formula  symmetry  system  method  median phonon mean free path for heat conduction [nm]  v_median of heat-carrying phonons [km/s]  median phonon lifetime (heat-carrying modes) [ps]
ZnGaAlSe4  I-4, No. 82  absolute temperature 600 K  r2SCAN meta-GGA  52  2.2  22